Calculated properties

- perovskite BaZrO3 with 1 La for Ba and 1 Li for Ba in 8 formula units, lowest arrangement found, stress-free, space group Pm: r²SCAN+rVV10 (remark: not checked against measurements) mean distance between barium and its coordinating neighbours 2.908 Å, shortest nearest-neighbour bond length at Ba sites 2.693 Å, ECN of Ba 11.0, max. Ba displacement from ideal site 0.11 Å, mean distance between lithium and its coordinating neighbours 2.001 Å, shortest nearest-neighbour bond length at Li sites 1.964 Å